DFT results

monoclinic hafnium(IV) oxide, Ni interstitial (Ni_{i}), charge +3, spin 1/2, about C1 symmetry, nucleus: Ni with 4 O at 1.83 Å and 2 Hf at 2.56 to 2.61 Å, part of the defect and with the most spin; PBEsol on HSE06 geometries (remark: transition-metal guests' couplings missed their lab check; the orbital term is left out, and may be large); ⁶¹Ni anisotropic hyperfine coupling (A∥ − A_iso)/2: -51.3 MHz
4H-carborundum, substitutional Ni on the Si site (NiSi), 4H polytype, charge -1, spin 3/2, on the hexagonal site of Si, about C3v symmetry, nucleus: Ni with 4 C at 1.97 to 1.99 Å, part of the defect and with the most spin; PBEsol on HSE06 geometries (remark: transition-metal guests' couplings missed their lab check; the orbital term is left out, and may be large); ⁶¹Ni anisotropic hyperfine coupling (A∥ − A_iso)/2: 0.36 MHz